DFT results

## non-crystalline InGaZnO4, Zn atom (bonded to 4 O; 3.63 Å from the defect) at an O vacancy holding one H (charge -1; as H on metal; the missing O was bonded to 1 In, 1 Ga and 1 Zn; nearest metals Ga at 1.4 Å, In at 1.7 Å, Zn at 2.2 Å, Zn at 3.3 Å and In at 3.5 Å)
LAK on r2SCAN geometries results
remark: such values missed their lab check; a learned potential made the glass; metals trap two of the electrons, and in HSE06 such forms are almost never as stable as charge +1
⁶⁷Zn quadrupolar coupling constant C_Q: -22.5 MHz